Calculated properties

| Compound | Symmetry | System | Method | Remark | Result |
|---|---|---|---|---|---|
| luzonite Cu3AsS4 | - | native S interstitial, under the most favorable growth conditions for the defect | r2SCAN with HSE06 band edges | further charges may be stable | formation energy with the Fermi level at midgap 2.19 eV |
| 4H-SiC | No. 186 | Ru-on-C substitution, at (0, 0, 0.19), Wyckoff 2a | HSE06 | - | E(+2/+1) - E_VBM 0.58 eV; E_CBM - E(+2/+1) 2.56 eV; E(+1/0) - E_VBM 1.00 eV; E_CBM - E(+1/0) 2.14 eV; E(0/-1) - E_VBM 2.82 eV; E_CBM - E(0/-1) 0.33 eV |
| TmCoSn (001) surface | No. 62 | Tm termination above Sn | r2SCAN | - | mean in-plane tensile surface stress 0.5 N/m |
| V0.75Zr0.25N | Fm-3m | random alloy | r2SCAN | - | E_form -1.4 eV/atom |